DFT results

With RPBE//r2SCAN+rVV10, we obtain for the reaction O-Sn(iPr)(NMe2)2* + H2O → O-Sn(iPr)(NMe2)(OH)* + HNMe2 (co-reactant's ligand exchange; following O-H* + Sn(iPr)(NMe2)3 → O-Sn(iPr)(NMe2)2* + HNMe2; the grafted Sn is bonded to one O of the surface) on α-cristobalite SiO2(101) with 4.9 single silanols per nm² (1.63 nm² cell) (remark: not checked against measurements) an adsorption energy E_ads of the reactant (negative = exothermic) of -0.33 eV, a net energy change from isolated reactants to isolated products of -0.59 eV, an E_rxn at the preferred site among those considered (non-interacting reactants to non-interacting products) of -0.79 eV, a pre-desorption reaction energy E_rxn (vs. separated reactants) of -0.34 eV and an energy required to desorb the gaseous product of -0.25 eV.